Calculated properties

MACE-MPA-0 (machine-learned potential) run on CdTiO3 (Pnma) finished: total energy with respect to the Pna21 structure = 3.16 meV/atom
DFT (PBEsol) run on MgZnO2 (P3m1) finished: total energy with respect to the Pna21 structure = 2.01 meV/atom